Computed values

crystal, symmetry, method, L* (CIELAB colour), CIE a*, color parameter b*, chroma C*
Ti3SbS8, "R-3m, no. 166", r²SCAN+rVV10, 65, 0.00, 12, 12